DFT results

Compound	System	Theory	Remark	Result
the reaction SiH3CH3* → CH3* + SiH3* on Si-terminated CoSi2(111) precovered with 5.4 CH3 per nm²	1.12 nm² cell	harmonic transition-state theory on rev-vdW-DF2	this method missed its lab check on clean surfaces' barriers; the surface itself rearranges; the layer rearranges into a lower form than its reference	log10 of the reverse rate coefficient in s⁻¹ per surface site at 300 °C, for unit coverages of the reacting species -9.8
AlH(CH3)2(ad) → Al(CH3)2(ad) + H(ad) on Al/Ni-terminated NiAl(110) precovered with CH2CHCH2 at 3.2 × 10¹⁴ cm⁻²	0.94 nm² surface supercell	harmonic transition-state theory on optB88-vdW//rev-vdW-DF2	the same calculation in rev-vdW-DF2 missed its lab check on clean surfaces' barriers; the layer rearranges into a lower form than its reference	log10 of the reverse rate coefficient in s⁻¹ per surface site at 300 °C, for unit coverages of the reacting species 10.1
surface reaction SiH2I2* → SiHI2* + H* over NiSi(111) (Ni/Si termination) at an iPr-dad coverage of 0.6 per nm²	1.54 nm² cell, iPr-dad: 1,4-diisopropyl-1,4-diazabutadiene	harmonic transition-state theory on r2SCAN+rVV10//rev-vdW-DF2	the same calculation in rev-vdW-DF2 missed its lab check on clean surfaces' barriers; a lower path, on which other bonds change too, may exist; further bonds break past the saddle	log10 of the reverse rate coefficient in s⁻¹ per surface site at 300 °C, for unit coverages of the reacting species 1.1; log10 of the reactive sticking coefficient at 300 °C, neglecting site blocking by the layer 0.0
Hf(NH3)Br(a) → Hf(NH3)(a) + Br(a) on HfN(100)-Hf/N	-	harmonic transition-state theory on optB88-vdW//rev-vdW-DF2	the same calculation in rev-vdW-DF2 missed its lab check on barriers; a lower minimum than the products' lies just after the saddle	log10 of the reverse rate coefficient in s⁻¹ per surface site at 300 °C, for unit coverages of the reacting species 12.5
elementary step SiI2N(CH3)2* → SiIN(CH3)2* + I* on the Si-terminated ZrSi2(021) surface, axes c < a < b	-	harmonic transition-state theory on rev-vdW-DF2	this method missed its lab check on barriers; no saddle was found on the path	log10 of the reverse rate coefficient in s⁻¹ per surface site at 300 °C, for unit coverages of the reacting species 4.2
H transfer to the surface (SiH3CH3* → SiH2CH3* + H*) on the Si-terminated NbSi2(10-12) slab with a preadsorbed Nb layer of 16.9 atoms nm⁻²	1.53 nm² surface supercell	harmonic transition-state theory on RPBE//rev-vdW-DF2	the surface itself rearranges; the layer rearranges into a lower form than its reference; an adsorbed state may be short-lived; the layer is metastable; no saddle, as the path falls straight to the products; may be too fast, as any rise to the separated fragments isn't counted	log10 of the reverse rate coefficient in s⁻¹ per surface site at 300 °C, for unit coverages of the reacting species 6.2
the reaction Al(CH3)3* → Al(CH3)2* + CH3* on Al-terminated RuAl(100) precovered with 2.5 acac per nm²	1.61 nm² cell, acac: acetylacetonate	harmonic transition-state theory on r2SCAN+rVV10//rev-vdW-DF2	the same calculation in rev-vdW-DF2 missed its lab check on clean surfaces' barriers	log10 of the reverse rate coefficient in s⁻¹ per surface site at 300 °C, for unit coverages of the reacting species 1.8
Si3H8* splitting into SiH3SiH2* and SiH3* on the (111) facet of C54-TiSi2, Si-terminated, with 1.7 C6H6 per nm² preadsorbed	1.82 nm² surface supercell	harmonic transition-state theory on RPBE//rev-vdW-DF2	-	log10 of the reverse rate coefficient in s⁻¹ per surface site at 300 °C, for unit coverages of the reacting species 2.5; log10 of the reactive sticking coefficient at 300 °C, neglecting site blocking by the layer -17.3
SiHCl3(ad) → SiHCl2(ad) + Cl(ad) on Co/Si-terminated CoSi(100) precovered with CH2CHCH2 at 3.4 × 10¹⁴ cm⁻²	1.17 nm² surface supercell	harmonic transition-state theory on RPBE//rev-vdW-DF2	the layer rearranges into a higher form than its reference, and a lower one may exist; the barrier may be too high, as the path starts above the reactants' lowest state; the barrier may be too low, as DFT didn't follow the whole path	log10 of the reverse rate coefficient in s⁻¹ per surface site at 300 °C, for unit coverages of the reacting species 4.7
HCOOH* → HCOO* + H* on Ru(10-15) precovered with 1.2 dmbd nm⁻²	1.69 nm² cell, dmbd: 2,3-dimethylbutadiene	harmonic transition-state theory on r2SCAN+rVV10//rev-vdW-DF2	the same calculation in rev-vdW-DF2 missed its lab check on clean surfaces' barriers	log10 of the reverse rate coefficient in s⁻¹ per surface site at 300 °C, for unit coverages of the reacting species -2.6
NH3* + F* → NH2* + HF* reaction on the θ phase of CuAl2, (101) surface, Al/Cu-terminated	-	harmonic transition-state theory on optB88-vdW//rev-vdW-DF2	the same calculation in rev-vdW-DF2 missed its lab check on barriers	log10 of the reverse rate coefficient in s⁻¹ per surface site at 300 °C, for unit coverages of the reacting species 11.2
reaction SiH4* + F* → SiH3* + HF* on Si-terminated IrSi(011) (axes b < a < c) precovered with 5.1 F per nm²	1.57 nm² surface supercell	harmonic transition-state theory on RPBE//rev-vdW-DF2	the barrier may be too high, as the path starts above the reactants' lowest state; DFT didn't follow the whole path	log10 of the reverse rate coefficient in s⁻¹ per surface site at 300 °C, for unit coverages of the reacting species -7.6
H transfer to the surface (Si2H6* → SiH3SiH2* + H*) on the Si-terminated Mo3Si(110) slab with a preadsorbed F layer of 17.7 atoms nm⁻²	1.35 nm² surface supercell	harmonic transition-state theory on optB88-vdW//rev-vdW-DF2	the same calculation in rev-vdW-DF2 missed its lab check on clean surfaces' barriers; the surface itself rearranges; the layer rearranges into a higher form than its reference, and a lower one may exist; an adsorbed state may be short-lived	log10 of the reverse rate coefficient in s⁻¹ per surface site at 300 °C, for unit coverages of the reacting species 4.0
Rh(cyclo[CCH2CH2CHCHCH2CH2CH])* ⟶ Rh* + cyclo[CCH2CH2CHCHCH2CH2CH]* over rhodium(211) with a preadsorbed O density of 15.0 nm⁻²	1.07 nm² surface supercell	harmonic transition-state theory on r2SCAN+rVV10//rev-vdW-DF2	the same calculation in rev-vdW-DF2 missed its lab check on clean surfaces' barriers; the surface itself rearranges; the layer rearranges into a higher form than its reference, and a lower one may exist; the search may have missed a lower arrangement of the layer; a lower path may have been missed; only an estimate, as no saddle converged; the slab's lower magnetic state isn't used	log10 of the reverse rate coefficient in s⁻¹ per surface site at 300 °C, for unit coverages of the reacting species 3.4
Si2H6* dissociation to 2 SiH3* on NiSi2(111) (Si-terminated) with a preadsorbed PF3 coverage of 1.7 nm⁻²	1.15 nm² surface supercell	harmonic transition-state theory on optB88-vdW//rev-vdW-DF2	the same calculation in rev-vdW-DF2 missed its lab check on clean surfaces' barriers; an adsorbed state may be short-lived; only an estimate, as no saddle converged	log10 of the reverse rate coefficient in s⁻¹ per surface site at 300 °C, for unit coverages of the reacting species -5.4
splitting of adsorbed cyclo[CH(SiI)CHCHCHCH] into adsorbed Cp and adsorbed SiI on the Si-terminated (110) facet of Mo5Si3	-	harmonic transition-state theory on RPBE//rev-vdW-DF2	the barrier may be far too high, as the path may not begin at the reactant's lowest pose	log10 of the reverse rate coefficient in s⁻¹ per surface site at 300 °C, for unit coverages of the reacting species 9.1
CH3CH2OH* dissociation to CH3CHOH* + H* on CO/Ir(111) with 7.8 CO species/nm²	1.03 nm² surface supercell	harmonic transition-state theory on RPBE//rev-vdW-DF2	the layer rearranges into a higher form than its reference, and a lower one may exist	log10 of the reverse rate coefficient in s⁻¹ per surface site at 300 °C, for unit coverages of the reacting species 7.7; log10 of the reactive sticking coefficient at 300 °C, neglecting site blocking by the layer -22.5
the reaction Ni(Cp)* → Ni(cyclo[CCHCHCHCH])* + H* on Ni(111)	-	harmonic transition-state theory on RPBE//rev-vdW-DF2	an adsorbate's ring lies on the surface, and has nearly left its metal; the barrier may be too low, as DFT didn't follow the whole path	log10 of the reverse rate coefficient in s⁻¹ per surface site at 300 °C, for unit coverages of the reacting species 8.4
elementary step HCl* → Cl* + H* over the silicon-terminated (112) facet of tetragonal WSi2 with fluorine preadsorbed at 12.1 atoms nm⁻²	1.24 nm² surface supercell	harmonic transition-state theory on r2SCAN+rVV10//rev-vdW-DF2	the same calculation in rev-vdW-DF2 missed its lab check on clean surfaces' barriers; the surface itself rearranges; the layer rearranges into a higher form than its reference, and a lower one may exist; the layer has a lower arrangement that the search missed; the search may have missed a lower arrangement of the layer; may include a further rebuilding of the surface; the saddle is mainly another motion than the bond's breaking	log10 of the reverse rate coefficient in s⁻¹ per surface site at 300 °C, for unit coverages of the reacting species -4.4
SiH2I2* → SiHI2* + H* on Si-terminated PtSi(011) (b < a < c) with 5.1 F nm⁻² preadsorbed	1.58 nm² surface supercell	harmonic transition-state theory on rev-vdW-DF2	this method missed its lab check on clean surfaces' barriers	log10 of the reverse rate coefficient in s⁻¹ per surface site at 300 °C, for unit coverages of the reacting species 8.5
the reaction SiH2I2* → SiH2I* + I* on Si/Ti-terminated Ti5Si3(0001)	-	harmonic transition-state theory on RPBE//rev-vdW-DF2	the program warned about an electronic state; it probably has a faster way to split	log10 of the reverse rate coefficient in s⁻¹ per surface site at 300 °C, for unit coverages of the reacting species -3.5; log10 of the fraction of gas-phase collisions with the surface that lead to reaction at 300 °C 0.0
the reaction W(C6H6)2* + O* → W(cyclo[CCHCHCHCHCH])(C6H6)* + OH* on W(110)	-	harmonic transition-state theory on r2SCAN+rVV10//rev-vdW-DF2	the same calculation in rev-vdW-DF2 missed its lab check on barriers; an adsorbate's ring lies on the surface, and has nearly left its metal	log10 of the reverse rate coefficient in s⁻¹ per surface site at 300 °C, for unit coverages of the reacting species -30.8
the reaction SiH2Cl2* → SiHCl2* + H* on Ni-terminated δ-Ni2Si(100) (axes b < a < c) precovered with 5.7 CO per nm²	1.05 nm² cell	harmonic transition-state theory on optB88-vdW//rev-vdW-DF2	the same calculation in rev-vdW-DF2 missed its lab check on clean surfaces' barriers; the layer rearranges into a higher form than its reference, and a lower one may exist	log10 of the reverse rate coefficient in s⁻¹ per surface site at 300 °C, for unit coverages of the reacting species 12.1; log10 of the reactive sticking coefficient at 300 °C, neglecting site blocking by the layer 0.0
reaction Cu(CH3C(O)CHC(CH2)O)(P(CH3)3)* → Cu(P(CH3)3)* + CH3C(O)CHC(CH2)O* on Al/Cu-terminated η2-CuAl(001) (axes b < c < a)	-	harmonic transition-state theory on rev-vdW-DF2	this method missed its lab check on barriers	log10 of the reverse rate coefficient in s⁻¹ per surface site at 300 °C, for unit coverages of the reacting species 8.0
reaction SiH3Cl* → SiH3* + Cl* on Si-terminated MnP-type RhSi(011) (axes b < a < c) precovered with 8.8 Cl per nm²	1.58 nm² surface supercell	harmonic transition-state theory on RPBE//rev-vdW-DF2	-	log10 of the reverse rate coefficient in s⁻¹ per surface site at 300 °C, for unit coverages of the reacting species -1.2; log10 of the reactive sticking coefficient at 300 °C, neglecting site blocking by the layer -29.2
formation of Ni* and cyclo[C(CHCH3)CHCHCHCH]* from Ni(cyclo[C(CHCH3)CHCHCHCH])* on the Ni2Al3(10-11) surface terminated by Al atoms	-	harmonic transition-state theory on r2SCAN+rVV10//rev-vdW-DF2	the same calculation in rev-vdW-DF2 missed its lab check on barriers; the surface itself rearranges; a lower minimum than the products' lies just after the saddle	log10 of the reverse rate coefficient in s⁻¹ per surface site at 300 °C, for unit coverages of the reacting species 6.8
Mo(NH3)I2* → MoI2* + NH3* on the Mo/N-terminated β-Mo2N(001) surface	-	harmonic transition-state theory on rev-vdW-DF2	this method missed its lab check on barriers; the program warned about an electronic state; the barrier may be far too high, as the path may not begin at the reactant's lowest pose	log10 of the reverse rate coefficient in s⁻¹ per surface site at 300 °C, for unit coverages of the reacting species 6.4
reaction Zr(N(CH3)2)3(Cp)* → Zr(N(CH3)2)3* + (Cp)* on Al-terminated D023-ZrAl3(110)	-	harmonic transition-state theory on RPBE//rev-vdW-DF2	only an estimate, as no saddle converged	log10 of the reverse rate coefficient in s⁻¹ per surface site at 300 °C, for unit coverages of the reacting species -4.1; log10 of the fraction of gas-phase collisions with the surface that lead to reaction at 300 °C -21.1
the reaction CO* → C* + O* on Ru/Si-terminated CsCl-type RuSi(110) precovered with 14.4 Si per nm²	0.97 nm² cell	harmonic transition-state theory on RPBE//rev-vdW-DF2	the surface itself rearranges	log10 of the reverse rate coefficient in s⁻¹ per surface site at 300 °C, for unit coverages of the reacting species -11.6; log10 of the fraction of gas-phase collisions with the surface that lead to reaction at 300 °C -13.6
the reaction SiI3N(CH3)2* → SiI2N(CH3)2* + I* on Si-terminated HfSi(210) (axes b < c < a)	-	harmonic transition-state theory on optB88-vdW//rev-vdW-DF2	the same calculation in rev-vdW-DF2 missed its lab check on barriers; it probably has a faster way to split; further bonds break past the saddle	log10 of the reverse rate coefficient in s⁻¹ per surface site at 300 °C, for unit coverages of the reacting species 1.4; log10 of the fraction of gas-phase collisions with the surface that lead to reaction at 300 °C 0.0
reaction Ta((CH3)3CN)(N(CH3)2)3(NH3)* → Ta((CH3)3CN)(N(CH3)2)2(NH3)* + N(CH3)2* on N-terminated ε-TaN(10-11)	-	harmonic transition-state theory on rev-vdW-DF2	this method missed its lab check on barriers	log10 of the reverse rate coefficient in s⁻¹ per surface site at 300 °C, for unit coverages of the reacting species -7.7
the reaction Al(CH3)I* → Al(CH3)* + I* on Cu(111)	-	harmonic transition-state theory on r2SCAN+rVV10//rev-vdW-DF2	the same calculation in rev-vdW-DF2 missed its lab check on barriers	log10 of the reverse rate coefficient in s⁻¹ per surface site at 300 °C, for unit coverages of the reacting species 10.9